Calculated properties

1. anatase TiO2 with 1 Bi for Ti and 1 interstitial H in 16 formula units, lowest arrangement found, stress-free, space group Pm: r2SCAN+rVV10 (remark: not checked against measurements) mean bond length of Ti 1.941 Å, shortest bond of Ti 1.738 Å, effective coordination number of Ti 5.7, largest displacement of Ti from its ideal site 0.26 Å, mean bond length of Bi 2.267 Å, shortest bond of Bi 2.212 Å